formula, system, functional, remark, spread (standard deviation) of initial-state 2p core-level shifts among silicon atoms [eV]
SiO2 on fully relaxed (001) Si0.25Ge0.75, mean line of the regular Si atoms inside the amorphous SiO2 in a stack, PBEsol on HSE06 geometries, one small model of the interface; the alloy is an ordered stand-in; the frozen core made Si's shifts 12% too large in test molecules, 0.21